DFT results

rev-vdW-DF2//r2SCAN+rVV10 predicts that the reaction [CO2]H* + RuO4 → [CO2]ORuO2(OH)* at a full inhibitor layer of HCOOH (bound by HCOOH + OH* → CHO2* + H2O; 4.1 per nm²), less one molecule per cell, on amorphous SiO2 with 4.1 OH per nm² (1.45 nm² cell) (remark: not checked against measurements; one patch of a glass that a learned potential made; the reference layer relaxed to a lower form; the slab has a lower form) has a transition-state energy (relative to the separated reactants) of 0.28 eV, an activation barrier (from the adsorbed state) of 0.77 eV and a reaction energy (from the separated reactants to the adsorbed products) of -1.36 eV.

r2SCAN+rVV10 predicts that the reaction [C2H3O2]* + HfCp(OMe)3 → OMe* + [C2H3O2]Hf(C5H5)(OMe)2 (HfCp(OMe)3 = (cyclopentadienyl)trimethoxohafnium) at a full inhibitor layer of acetic acid (bound by AcOH + NH2* → C2H3O2* + NH3; 4.3 per nm²) on amorphous Si₃N₄ with 4.3×10¹⁴ cm⁻² NH₂ and 4.3×10¹⁴ cm⁻² NH (1.16 nm² cell) (remark: not checked against measurements; a higher saddle may lie on the way; from a constrained structure, not a true saddle; its edge-sharing tetrahedra may be unusually reactive; one patch of a glass that a learned potential made; the slab has a lower form) has a transition-state energy (relative to the separated reactants) of 0.54 eV and an activation barrier (from the adsorbed state) of 1.37 eV.

r2SCAN+rVV10 predicts that the reaction [C5H7O2]* + Ru(PhEt)(Et-chd) → [C5H7O2]Ru(PhEt)* + Et-chd (Ru(PhEt)(Et-chd) = (1-ethyl-1,4-cyclohexadiene)(ethylbenzene)ruthenium) at a full inhibitor layer of acetylacetone (enol) (bound by Hacac → C5H7O2* + ½ H2; 2.5 per nm²), less one molecule per cell, on clean (0001) facet of Ru (1.57 nm² cell) (remark: not checked against measurements; from a constrained structure, not a true saddle; the constraint may raise the top; the true top may be higher) has a transition-state energy (relative to the separated reactants) of 1.14 eV and an activation barrier (from the adsorbed state) of 2.43 eV.